{"compound": "Ti3Pt2C2", "space_group": "P-3m1", "method": "DFT-r2SCAN", "bulk modulus B0 [GPa]": 216}